DFT results

r2SCAN gives Y3BiO7 [Cmcm] a formation energy from the elements of -2.99 eV/atom.

r2SCAN+rVV10 gives PdCoO2(0001) (R-3m) grown on Si(111) (Fd-3m) (remark: this method failed a lab check: work of separation) an ideal work of separation of 4.42 J/m^2.

r2SCAN predicts that Rb2Np3Te6 [C2/m] has a volume of 42.2 Å3/atom.

r2SCAN+rVV10 predicts that NbPd3(112) (I4/mmm) grown on AlInN2(010) (Pmc2_1) [wurtzite (10-10)] has a minimum distance across the interface d_min of 1.98 Å and an interface dipole (ID) of 1.07 eV.

a dielectric-dependent hybrid+SOC gives β-Al0.5In0.25Ga1.25O3/β-Al0.5In0.5GaO3 on β-Al0.5In0.5GaO3(−201) an E_c(β-Al0.5In0.5GaO3) - E_c(β-Al0.5In0.25Ga1.25O3) of -0.0462 eV, a calculated E_g(β-Al0.5In0.25Ga1.25O3) of 4.93 eV and a calculated E_g(β-Al0.5In0.5GaO3) of 4.69 eV.

r2SCAN gives the Zr3Pt–a-Al2O3 interface (remark: a learned potential made the glass; this method failed a lab check: effective work function on HfO₂) an effective work function (EWF) of 3.78 eV.

r2SCAN+rVV10 with HSE06 band edges predicts that the CuBSe2(101) (I-42d)/AlInN2(100) (Pmc2_1) [wurtzite (11-20)] interface has an E_v(CuBSe2) - E_v(AlInN2) of 0.717 eV and an E_c(CuBSe2) - E_c(AlInN2) of 0.547 eV.

HSE06+SOC gives Ge/Hg0.125Cd0.3125Mg0.5625S on Ge(110) an E_v(Ge) - E_v(Hg0.125Cd0.3125Mg0.5625S) of 2.37 eV, a calculated E_g(Ge) of 0.716 eV and a calculated E_g(Hg0.125Cd0.3125Mg0.5625S) of 2.88 eV.

r2SCAN+rVV10 with HSE06 band edges predicts that the CoAl2O4(100) (Fd-3m)/MgO(100) (Fm-3m) interface has an E_v(CoAl2O4) - E_v(MgO) of -0.155 eV and an E_c(CoAl2O4) - E_c(MgO) of -1.76 eV.

r2SCAN+rVV10 predicts that the YOI/PtSeS vdW heterojunction has an interface binding energy of 12.2 meV/Å², a vertical distance between the layers of 3.60 Å and an interfacial dipole shift of -0.146 eV.

r2SCAN+rVV10 with HSE06 band edges gives W(110) deposited on Ti-terminated CaTiO3(010) (orthorhombic perovskite type) a Schottky barrier height for electrons of 0.306 eV.

r2SCAN with hybrid band edges gives a-B0.9La0.1O1.5 on GaN (remark: a learned potential made the glass) an E_v(GaN) - E_v(B0.9La0.1O1.5) of 1.63 eV.